Relaxed structures from a DFT study of the gas-phase protolysis WCl2F3 + HF → WClF4 + HCl

They can include metastable forms and fragments. Learned potentials proposed many of the starting structures.

The reactants' complex (2 Cl, 4 F, 1 H and 1 W atoms, doublet), relaxed in ωB97X-D3(BJ):
8
pbc="F F F"
W -0.301 0.007 -0.407
Cl 2.003 0.412 -0.512
Cl -0.705 0.25 -2.582
F 0.051 -1.783 -0.268
F -0.537 1.704 0.234
F -2.107 -0.353 -0.011
F 0.336 -0.207 1.831
H 1.261 -0.03 1.715
